Calculated properties

Formula & Symmetry & System & Theory & Remark & Result \\
\hline
bare β-Si3N4(0001) & - & reaction SiH3* → SiH2* + H* (further dissociation; following SiH3(NiPr2) → SiH3* + NiPr2*; the grafted Si is bonded to one N of the surface), slab area 1.50 nm² per cell & r²SCAN+rVV10 & - & slab HOMO energy vs. vacuum before reaction -5.35 eV; lowest unoccupied orbital energy of the unreacted slab on the vacuum scale -2.74 eV; surface-normal dipole of the simulation cell at the TS minus that of the surface before reaction (positive outwards) -0.16 e Å \\
OsAl & Pm$\bar{3}$m, no. 221 & vacancy-assisted Li migration, substituting for Al, as a complex with a vacant Al site & RPBE on r²SCAN geometries & not checked against measurements; a lower, disordered structure isn't counted; in the lowest pair an atom of Os has filled the Al vacancy and left its own site empty & solute–vacancy binding energy (positive = attractive) 0.31 eV \\